rVV10 predicts that I (No. 13) (+2% biaxial strain parallel to (001)) has an energy relative to the unstrained cell of 1.079 meV/atom and a mean in-plane stress, positive in tension of 0.200 GPa.
vdW-DF gives RbPtO<sub>6</sub>I (No. 149) (+1.6% biaxial strain parallel to (11-20)) an energy relative to the unstrained cell of 1.570 meV/atom and a mean in-plane stress, positive in tension of 1.193 GPa.